Computed values

amorphous SiO2 with 4.1 OH per 100 Å² of surface, reaction O-H* + HfCl4 → O-HfCl3* + HCl at a full inhibitor layer of benzoic acid (bound by PhCOOH + OH* → C7H5O2* + H2O; 3.4 per nm²), less one molecule per cell,, 1.45 nm² cell, gas at 10 Pa by transition-state theory on ωB97M-V//r²SCAN+rVV10 (remark: not checked against measurements; one patch of a glass that a learned potential made; the slab has a lower form; with estimated vibrations) => log₁₀ of the net reaction rate per surface site (s⁻¹) at 150 °C, side reactions ignored 0.2, log₁₀ of the net reaction rate per surface site (s⁻¹) at 250 °C, side reactions ignored 2.7, log₁₀ of the net reaction rate per surface site (s⁻¹) at 350 °C, side reactions ignored 3.4
clean (100) surface of TiN, inhibitor layer of phenylphosphonic acid (bound by PhPO3H2 → PC6H6O3* + ½ H2), 1.78 nm² cell by RPBE//r²SCAN+rVV10 (remark: r2SCAN+rVV10 missed its lab check on layers' densities and losses; its electronic state is in doubt) => θ_sat, until sites run out or further molecules gain over 2.0 eV less than the first 3.9 molecules per nm²
amorphous HfO2 with 6.7 OH per 100 Å² of surface, reaction imidazole* → imidazole at a full inhibitor layer of imidazole (bound by imidazole + OH* → C3H3N2* + H2O; 3.3 per nm²), 1.19 nm² cell by optB88-vdW//r²SCAN+rVV10 (remark: r2SCAN+rVV10 missed its lab check on layers' densities and losses; one patch of a glass that a learned potential made) => reaction energy to the separated products 1.86 eV
bare W(110), reaction C8H20NSi* + H2O → SiMe2(nBu)(NMe2) + OH* at a full inhibitor layer of butyl(dimethylamino)dimethylsilane (bound by SiMe2(nBu)(NMe2) → SiC8H20N* + ½ H2; 2.0 per nm²), 1.48 nm² cell by rev-vdW-DF2//r²SCAN+rVV10 (remark: r2SCAN+rVV10 missed its lab check on layers' densities and losses) => ΔE_rxn (separated reactants → adsorbed products) -0.80 eV, ΔEr for non-interacting reactants going to non-interacting products 0.17 eV, reaction energy for desorption of the gaseous product 0.98 eV
bare Ru(0001) surface, reaction [C5H14NSi]* + HfCp(NMe2)3 → NMe2* + [C5H14NSi]Hf(C5H5)(NMe2)2* (HfCp(NMe2)3 = (cyclopentadienyl)tris(dimethylamido)hafnium) at a full inhibitor layer of (dimethylamino)trimethylsilane (bound by SiMe3(NMe2) → SiC5H14N* + ½ H2; 1.9 per nm²), 1.57 nm² cell by r²SCAN+rVV10 (remark: not checked against measurements; from a constrained structure, not a true saddle) => activation energy from the adsorbed state 3.18 eV
bare Cu(111) surface, reaction Cu(dmap)2 → C10H23CuN2O2* + H* (by C-H scission; Cu(dmap)2 = bis(1-dimethylamino-2-propoxo)copper), 1.48 nm² cell by optB88-vdW//r²SCAN+rVV10 (remark: r2SCAN+rVV10 missed its lab check on barriers; a lower, reacted state exists) => activation energy from the adsorbed state 1.00 eV